[HISS] Zr5Ru6Al [#12], zirconium-site hafnium (site 3 of 3), 1 of 10 replaced: DOS within ~0.4 eV of EF = 0.183 states/eV per atom